Calculated properties

## initially bare hexagonal La2O3(0001) after adsorption of 7.5 HCl per nm², 1.20 nm² cell
r²SCAN+rVV10 results
remark: a rebuilt layer, which a real surface needn't reach; from a provisional projection
mean Cl-La ICOHP (added Cl bonded to 3 La): -2.13 eV
mean Cl-La bond order ICOBI (added Cl bonded to 3 La): 0.33